First-principles data

HSEsol predicts that Cs17Pr18AgS36 (space group P3m1) (remark: 4f levels left out) has a calculated electronic band gap of 2.85 eV.
DFT-r2SCAN predicts that the calcium cobalt silicide CaCo2Si2 (space group Pnma) has a calculated electronic band gap of 0.00 eV.
r2SCAN+rVV10 predicts that Ge31TcTe32 (space group R3m) has a calculated electronic band gap of 0.33 eV.
r2SCAN+U gives the chromium tantalum molybdenum oxide CrTa16Mo7O48 (space group Cm) a calculated electronic band gap of 0.49 eV.